| Formula | Space group | Method | Result |
|---|---|---|---|
| AlO₄V | I-4, tetragonal | DFT-r2SCAN | nearest neighbours (V–O) 1.70 Å; nearest neighbours (Al–O) 1.75 Å |
| Al₄Au₂Zr₃ | C2/m, monoclinic | DFT-r2SCAN | nearest neighbours (Au–Al) 2.52 Å; nearest neighbours (Zr–Al) 2.93 Å |
| Sc2CoNiC | P4/mmm | DFT-r2SCAN | nearest neighbours (Co–C) 1.78 Å; nearest neighbours (Sc–C) 2.25 Å; nearest neighbours (Sc–Ni) 2.87 Å |
| Ce2Ni7 | P63/mmc | DFT-r2SCAN | nearest neighbours (Ni–Ni) 2.44 Å; nearest neighbours (Ce–Ni) 2.79 Å |
| MgPtSbO6 | P-31c | DFT-r2SCAN | nearest neighbours (Pt–O) 1.98 Å; nearest neighbours (Sb–O) 1.99 Å; nearest neighbours (Mg–O) 2.13 Å |
| GeRhTe | P2₁, monoclinic | DFT-r2SCAN | nearest neighbours (Rh–Ge) 2.44 Å; nearest neighbours (Rh–Te) 2.60 Å |
| Ir₄MgNb₃ | P4/mmm, tetragonal | DFT-r2SCAN | nearest neighbours (Nb–Ir) 2.71 Å; nearest neighbours (Mg–Ir) 2.74 Å |
| CuZrF6 | I4/mmm | DFT-r2SCAN | nearest neighbours (Cu–F) 1.92 Å; nearest neighbours (Zr–F) 1.98 Å |
| Ce4UN5 | I4/mmm | DFT-r2SCAN | nearest neighbours (U–N) 2.35 Å; nearest neighbours (Ce–N) 2.48 Å |
| Cs₂H₃Rb | I4/mmm, tetragonal | r2SCAN+rVV10 | nearest neighbours (Rb–H) 2.97 Å; nearest neighbours (Cs–H) 3.10 Å |
| Fe₂GaZr | Pmma, orthorhombic | DFT-r2SCAN | nearest neighbours (Fe–Fe) 2.40 Å; nearest neighbours (Fe–Ga) 2.51 Å; nearest neighbours (Fe–Zr) 2.71 Å |
| CsKP₂Yb₂ | P4mm, tetragonal | r2SCAN+rVV10 | nearest neighbours (Yb–P) 2.82 Å; nearest neighbours (Cs–P) 3.49 Å; nearest neighbours (K–P) 3.49 Å |
| HfRh₂Sn | I4/mmm, tetragonal | DFT-r2SCAN | nearest neighbours (Rh–Hf) 2.82 Å; nearest neighbours (Rh–Sn) 2.82 Å |
| Bi₂GaLa | P2₁/m, monoclinic | r2SCAN+rVV10 | nearest neighbours (Ga–Bi) 2.80 Å; nearest neighbours (La–Ga) 3.22 Å |
| CaInSn₂Te₄ | P2/m, monoclinic | r2SCAN+rVV10 | nearest neighbours (In–Te) 3.14 Å; nearest neighbours (Ca–Te) 3.15 Å; nearest neighbours (Sn–Te) 3.16 Å |
| TlCrGe2Br8 | P-3 | r2SCAN+U+rVV10 | nearest neighbours (Ge–Br) 2.41 Å; nearest neighbours (Cr–Br) 2.51 Å; nearest neighbours (Tl–Br) 3.44 Å |
| AsRhTi | P-62m, hexagonal | DFT-r2SCAN | nearest neighbours (Rh–As) 2.43 Å; nearest neighbours (Ti–As) 2.66 Å |
| LiCa2PuS4 | P2/m | DFT-r2SCAN | nearest neighbours (Li–S) 2.75 Å; nearest neighbours (Pu–S) 2.76 Å; nearest neighbours (Ca–S) 2.81 Å |
| Au₂BaPuSn₂ | P-3m1, trigonal | DFT-r2SCAN | nearest neighbours (Au–Sn) 2.79 Å; nearest neighbours (Pu–Au) 3.22 Å; nearest neighbours (Ba–Sn) 3.69 Å |
| Ta5Nb2Mn | Pbam | DFT-r2SCAN | nearest neighbours (Ta–Mn) 2.80 Å; nearest neighbours (Ta–Nb) 2.82 Å |
| AgLaZn₃ | P6₃/mmc, hexagonal | DFT-r2SCAN | nearest neighbours (Zn–Zn) 2.61 Å; nearest neighbours (Ag–Zn) 2.62 Å; nearest neighbours (La–Zn) 3.20 Å |
| C₁₆H₂₈Co₂N₂O₂₂P₄ | P-1, triclinic | r2SCAN+rVV10 | nearest neighbours (H–O) 0.97 Å; nearest neighbours (N–H) 1.03 Å; nearest neighbours (H–C) 1.08 Å; nearest neighbours (C–O) 1.25 Å; nearest neighbours (C–C) 1.37 Å; nearest neighbours (P–O) 1.51 Å |
| MgMnAl9 | P63/mmc | DFT-r2SCAN | nearest neighbours (Mn–Al) 2.44 Å; nearest neighbours (Mg–Al) 3.19 Å |
| Pa2I8Cl | C2/m | r2SCAN+rVV10 | nearest neighbours (Pa–Cl) 2.69 Å; nearest neighbours (Pa–I) 2.88 Å |